| compound | symmetry | case | functional | remark | result |
|---|---|---|---|---|---|
| MoReTe₄ (molybdenum rhenium telluride) | #187 | - | DFT-LDA | - | density of states within about 0.2 eV of the Fermi energy 0.659 states/eV per atom; largest local magnetic moment (spin contribution) 0.034 Bohr magnetons |
| cubic CaVO3 | Pm-3m | - | r2SCAN meta-GGA | - | density of states within about 0.2 eV of the Fermi energy 0.290 states/eV per atom; spin polarization ratio near the Fermi energy 75.30 %; largest local magnetic moment (spin contribution) 0.954 Bohr magnetons |
| Cu₂BC₂ | #139 | on the lattice of Li2BC2 | DFT (PBE) | - | density of states within about 0.2 eV of the Fermi energy 0.342 states/eV per atom |
| Mn2Fe5Ni | Amm2 | - | DFT (PBE) | - | density of states within about 0.2 eV of the Fermi energy 1.541 states/eV per atom; spin polarization ratio near the Fermi energy 1.94 %; largest local magnetic moment (spin contribution) 2.117 Bohr magnetons |
| WMoO6 | P4/mmm | at 6 GPa | DFT (PBE) | - | density of states within about 0.2 eV of the Fermi energy 0.099 states/eV per atom |
| Si₂CGe | #115 | -2% biaxial strain in the (001) plane | r2SCAN meta-GGA | - | density of states within about 0.2 eV of the Fermi energy 0.177 states/eV per atom; energy relative to the unstrained structure 7.447 meV atom⁻¹; mean biaxial stress (tension positive) -3.810 GPa |
| BiRuO3 | R3c | - | AM05 | - | density of states within about 0.2 eV of the Fermi energy 0.618 states/eV per atom |
| HfZrNbSe6 | - | sheet | revPBE | doubtful | density of states within about 0.2 eV of the Fermi energy 0.497 states/eV per atom |
| intermetallic TiAu₂ | #139 | - | DFT (PBEsol) | - | density of states within about 0.2 eV of the Fermi energy 0.601 states/eV per atom; average Fermi velocity 2.082 10⁵ m/s; spin polarization ratio near the Fermi energy 33.47 %; largest local magnetic moment (spin contribution) 0.239 Bohr magnetons |
| ZrSi₃C₂Ge₂ | #160 | - | BLYP | - | density of states within about 0.2 eV of the Fermi energy 0.382 states/eV per atom |
| TaMoTe₄ (tantalum molybdenum telluride) | - | sheet | DFT (PBE) | - | density of states within about 0.2 eV of the Fermi energy 0.346 states/eV per atom |
| ordered Hf₀.₅Ti₀.₅C | #166 | - | vdW-DF-cx | - | density of states within about 0.2 eV of the Fermi energy 0.148 states/eV per atom |
| Si₄Ge₃C | #6 | - | DFT (PBE) | - | density of states within about 0.2 eV of the Fermi energy 0.133 states/eV per atom |
| MoNiSi (molybdenum nickel silicide) | #216 | - | revPBE | - | density of states within about 0.2 eV of the Fermi energy 0.795 states/eV per atom; average Fermi velocity 1.882 10⁵ m/s; spin polarization ratio near the Fermi energy 28.31 %; largest local magnetic moment (spin contribution) 1.160 Bohr magnetons |
| AuSn₂Sb₂ (gold tin antimonide) | #164 | at 2 GPa | r2SCAN meta-GGA | - | density of states within about 0.2 eV of the Fermi energy 0.468 states/eV per atom |
| MoRu2Al | Fm-3m | - | DFT-LDA | - | density of states within about 0.2 eV of the Fermi energy 0.878 states/eV per atom; average Fermi velocity 2.596 10⁵ m/s; VRH shear modulus G 100.3 GPa; polycrystalline Young's modulus (Hill) 268.7 GPa; C11 379.5 GPa; C12 228.5 GPa |